Task: estimate the B3LYP-D4/C-PCM result for the first intermediate in the aqueous cleavage of the Si-O bond of Si(NH2)(OH)2-OSiH3 (a cluster model of silicon oxynitride) by acid hydrolysis with H3O⁺ (3 further explicit waters, etchant at 1 mol/L, associative path; at this point: adduct).
Answer: Si-O distance (bond to the leaving group) 1.640 Å

Task: estimate the B3LYP-D4/C-PCM result for the first intermediate in the aqueous cleavage of the Si-O bond of SiF3-OPO(OH)2 (a cluster model of phosphosilicate glass) by HF2⁻ (3 further explicit waters, etchant at 1 mol/L, associative path; at this point: adduct).
Answer: Si-O distance (bond to the leaving group) 1.644 Å

Task: estimate the B3LYP-D4/C-PCM result for the fourth transition state in the aqueous cleavage of the Si-O bond of Si(OH)3-OSiH3 (a cluster model of SiO2) by water (helped by H3PO4) (3 further explicit waters, etchant at 1 mol/L, associative path; at this point: Si-O breaks).
Answer: Si-O distance (bond to the leaving group) 2.246 Å and magnitude of the imaginary frequency 150 cm-1

Q: What does B3LYP-D4/C-PCM give for the second intermediate in the aqueous cleavage of the Si-O bond of Si(OSiH3)(OH)F-OSiH3 (a cluster model of SiO2) by acid hydrolysis with H3O⁺ (3 further explicit waters, etchant at 1 mol/L, associative path; at this point: adduct)?
A: The Si-O distance (bond to the leaving group) is 1.951 Å.

Task: estimate the B3LYP-D4/C-PCM result for the first intermediate in the cleavage of the Si–O bond of the SiO₂ cluster model Si(OSiH₃)(OH)₂-OH by HF₂⁻ in water (3 further explicit waters, etchant at 1 mol/L, associative path; at this point: adduct).
Answer: Si-O distance (bond to the leaving group) 1.692 Å, Si-F distance (new bond) 1.759 Å and angle between the new bond and the bond to the leaving group 89 degrees

Q: What does ωB97X-D3(BJ) give for the gas-phase reaction Si(OCH3)3(CH2CH2CH3) + HOSiH2OSiH2OH → Si(OCH3)2(CH2CH2CH3)(OSiH2OSiH2OH) + CH3OH (second reactant: a molecular model of a pair of neighbouring silanols; surface modeled: silica)?
A: The Si-O distance (reacting bond in the first reactant) is 1.64 Å, the Si-O Mayer bond order (reacting bond in the first reactant) is 1.21, the Hirshfeld charge on the Si in the first reactant is 0.51 e, the H-O distance (shorter reacting bond in the second reactant) is 0.96 Å, the H-O Mayer bond order (shorter reacting bond in the second reactant) is 0.94 and the H-O distance (longer reacting bond in the second reactant) is 0.97 Å.

Task: estimate the B3LYP-D4/C-PCM result for the second TS of H₃PO₄-promoted hydrolytic Si–O bond scission in aqueous Si(OH)₂F-OSiH₃ (a molecular model of SiO₂) (3 further explicit waters, etchant at 1 mol/L, associative path; at this point: H transfer).
Answer: Si-O distance (bond to the leaving group) 1.761 Å and magnitude of the imaginary frequency 568 cm-1

Task: estimate the B3LYP-D4/C-PCM result for the fifth transition state in the aqueous cleavage of the Si-O bond of SiF3-OSi(OH)3 (a cluster model of SiO2) by water (helped by NH3) (3 further explicit waters, etchant at 1 mol/L, associative path; at this point: Si-O breaks).
Answer: Si-O distance (bond to the leaving group) 2.442 Å and magnitude of the imaginary frequency 50 cm-1